Computed values

| formula | symmetry | system | theory | remark | result |
|---|---|---|---|---|---|
| (001)-oriented orthorhombic Hf3TiIn surface | No. 63 | 8.7 Å thick film | HISS | - | near-Fermi-level density of states (DOS, window half-width ≈ 0.2 eV) 0.723 states/eV per atom |
| Ti3MoAl2 | P-3m1 | (10-10) surface, 3.9 Å film | PBEsol | - | near-Fermi-level density of states (DOS, window half-width ≈ 0.2 eV) 1.359 states/eV per atom |
| Ag3CuAl2 | - | (110) film, about 9 Å thick (on the ordered crystal's own axes), with Au for the outermost Ag | PBEsol | doubtful | near-Fermi-level density of states (DOS, window half-width ≈ 0.2 eV) 0.296 states/eV per atom |
| MgYAuAg | - | thin (110)-oriented layer, ~7 Å thick, outermost Ag replaced by In | HSEsol | - | near-Fermi-level density of states (DOS, window half-width ≈ 0.2 eV) 0.474 states/eV per atom |
| CaFeNiSi2 | I-4m2 | - | HSE06 | - | near-Fermi-level density of states (DOS, window half-width ≈ 0.2 eV) 0.248 states/eV per atom |
| orthorhombic LaZr2Sn | No. 63 | - | LDA | - | near-Fermi-level density of states (DOS, window half-width ≈ 0.2 eV) 1.224 states/eV per atom |
| orthorhombic Hf3Rh2PdGaAl2 | No. 38 | - | PBEsol | - | near-Fermi-level density of states (DOS, window half-width ≈ 0.2 eV) 0.483 states/eV per atom |
| (110)-oriented tetragonal Hf4RuZn3 surface | No. 123 | 4.6 Å thick film | HSE06 | - | near-Fermi-level density of states (DOS, window half-width ≈ 0.2 eV) 0.833 states/eV per atom |
| (001)-oriented monoclinic Cu4Al surface | No. 11 | 12.7 Å thick film | HSE06 | - | near-Fermi-level density of states (DOS, window half-width ≈ 0.2 eV) 0.296 states/eV per atom |
| (110)-oriented cubic MgRhCoSi surface | No. 216 | 4.1 Å thick film | LDA | - | near-Fermi-level density of states (DOS, window half-width ≈ 0.2 eV) 0.966 states/eV per atom |
| Sc4Pt2AgZn | R-3m | (11-20) surface, 7.0 Å film | HSE06 | - | near-Fermi-level density of states (DOS, window half-width ≈ 0.2 eV) 0.572 states/eV per atom |
| monoclinic Y2CrMoCSi2 | No. 8 | - | HSE06 | - | near-Fermi-level density of states (DOS, window half-width ≈ 0.2 eV) 0.182 states/eV per atom |
| Sc3SiSe | - | thin (100)-oriented layer, film thickness ~15 Å, plane indexed on the ordered lattice, Fe replacing the outermost Sc atoms | HSE06 | - | near-Fermi-level density of states (DOS, window half-width ≈ 0.2 eV) 0.367 states/eV per atom; spin polarisation of the electronic states near the Fermi level 13.72 %; maximum spin magnetic moment on a single atom 2.607 μ_B |
| (110)-oriented tetragonal Zr2TaFe surface | No. 99 | 6.6 Å thick film | LDA | - | near-Fermi-level density of states (DOS, window half-width ≈ 0.2 eV) 1.149 states/eV per atom; maximum spin magnetic moment on a single atom 0.002 μ_B |
| (110)-oriented cubic TiIrCuAl surface | No. 216 | 8.5 Å thick film | HISS+SOC | - | near-Fermi-level density of states (DOS, window half-width ≈ 0.2 eV) 0.462 states/eV per atom |
| (010)-oriented orthorhombic Pd2B surface | No. 58 | 12.7 Å thick film | HSE06 | - | near-Fermi-level density of states (DOS, window half-width ≈ 0.2 eV) 0.234 states/eV per atom |